With OFR2, we obtain for magnesium cadmium zinc selenide (Mg2CdZnSe4) (P-4m2, no. 115) a hole effective mass mh* harmonically averaged over directions of 0.405 m0.
Calculations on lithium magnesium rhodium hydride (LiMgRhH6) (F-43m, no. 216) with DFT (r2SCAN) yield a hole effective mass mh* harmonically averaged over directions of 0.626 m0.
Calculations on strontium magnesium zinc hydride (SrMgZn2H8) (Cmmm, no. 65) with mBEEF yield a hole effective mass mh* harmonically averaged over directions of 0.590 m0.
Calculations on beryllium silver tin selenide (BeAg2SnSe4) (I-4, no. 82) with DFT (r2SCAN) yield a hole effective mass mh* harmonically averaged over directions of 0.347 m0.
With AM05, we obtain for cadmium mercury zinc sulfide (Cd5HgZn2S8) (P3m1, no. 156) a hole effective mass mh* harmonically averaged over directions of 0.376 m0.
Calculations on Al2Ga3P2Sb3 (R3m, no. 160) with DFT (r2SCAN) yield a hole effective mass mh* harmonically averaged over directions of 0.163 m0.
With DFT (r2SCAN), we obtain for yttrium silver sulfide (YAgS2) (P-42_1m, no. 113) a hole effective mass mh* harmonically averaged over directions of 0.675 m0.
Calculations on magnesium mercury sulfide (MgHgS2) (I-42d, no. 122) with DFT (PBEsol) yield a hole effective mass mh* harmonically averaged over directions of 0.457 m0, a G_VRH of 16.72 GPa, a polycrystalline Young's modulus (Hill) of 45.79 GPa, an elastic tensor component C11 of 69.50 GPa and an elastic tensor component C12 of 51.72 GPa.
With PBEsol+D3(BJ), we obtain for Rb2AsI5 (I4mm, no. 107) (remark: doubtful) a hole effective mass mh* harmonically averaged over directions of 1.268 m0.
With DFT-LDA, we obtain for Zn5S4Se (I-4, no. 82) a hole effective mass mh* harmonically averaged over directions of 0.315 m0.
With AK13, we obtain for Mg3InAlS6 (R3m) a hole effective mass mh* harmonically averaged over directions of 1.154 m0.
Calculations on PtSiO3 (C2/m, no. 12) with r²SCAN+rVV10 (remark: doubtful) yield a hole effective mass mh* harmonically averaged over directions of 2.741 m0.
With vdW-DF-C09, we obtain for magnesium mercury zinc telluride (MgHg2Zn2Te5) (I-4m2, no. 119) a hole effective mass mh* harmonically averaged over directions of 0.130 m0.
Calculations on RbCs3N6Cl2 (P4, no. 75) with DFT (PBEsol) (remark: doubtful) yield a hole effective mass mh* harmonically averaged over directions of 2.565 m0.
With r²SCAN+D4, we obtain for MgCdSSe (P-4m2, no. 115) a hole effective mass mh* harmonically averaged over directions of 0.497 m0.
With rVV10, we obtain for titanium tin sulfide (Ti2Sn3S10) (P-3m1, no. 164) a hole effective mass mh* harmonically averaged over directions of 0.903 m0.
With DFT (PBEsol), we obtain for Ca3SeC3 (P-6m2, no. 187) a hole effective mass mh* harmonically averaged over directions of 0.596 m0, a G_VRH of 31.27 GPa, a polycrystalline Young's modulus (Hill) of 80.72 GPa, an elastic tensor component C11 of 114.7 GPa and an elastic tensor component C12 of 64.85 GPa.
Calculations on NaLiBe2P2 (P-3m1) with TASK yield a hole effective mass mh* harmonically averaged over directions of 0.429 m0.
Calculations on Fr6Se2IBr (P-6m2) with AM05 (remark: doubtful) yield a hole effective mass mh* harmonically averaged over directions of 3.909 m0.
With DFT (PBEsol), we obtain for ZrHfMgCaN4 (P2/m, no. 10) a hole effective mass mh* harmonically averaged over directions of 0.393 m0, a G_VRH of 130.8 GPa, a polycrystalline Young's modulus (Hill) of 316.4 GPa, a highest zone-center phonon frequency of the computed cell of 655.8 cm⁻¹, an enthalpy of mixing ΔH_mix from the P2/m end members Mg2HfZrN4 and Ca2HfZrN4 of 35.94 meV/atom and a Poisson's ratio (Hill) of 0.209.
Calculations on Al2NP (P-4m2, no. 115) with PBEsol+D4 yield a hole effective mass mh* harmonically averaged over directions of 0.477 m0, a G_VRH of 62.05 GPa, a polycrystalline Young's modulus (Hill) of 160.8 GPa, an elastic tensor component C11 of 237.0 GPa and an elastic tensor component C12 of 81.45 GPa.
With DFT (PBEsol), we obtain for LiNbO3-type MgSiO3 a hole effective mass mh* harmonically averaged over directions of 1.758 m0, a G_VRH of 149.2 GPa, a polycrystalline Young's modulus (Hill) of 368.9 GPa, an elastic tensor component C11 of 474.8 GPa and an elastic tensor component C12 of 158.4 GPa. Experiment gives MgSiO3 (orthorhombic) a shear modulus of 75.67 GPa (single crystal, 298 K, Hill average from single-crystal elastic constants, Brillouin scattering). Experiment gives MgSiO3 (phase not stated) a Young's modulus of 90 GPa (ceramic).
Calculations on BeCaPH (P3m1, no. 156) with DFT (r2SCAN) yield a hole effective mass mh* harmonically averaged over directions of 0.447 m0.
With DFT (PBEsol), we obtain for TiSiC2 (P3m1, no. 156) a hole effective mass mh* harmonically averaged over directions of 0.323 m0, a G_VRH of 77.65 GPa, a polycrystalline Young's modulus (Hill) of 203.6 GPa, an elastic tensor component C11 of 347.6 GPa and an elastic tensor component C12 of 133.9 GPa.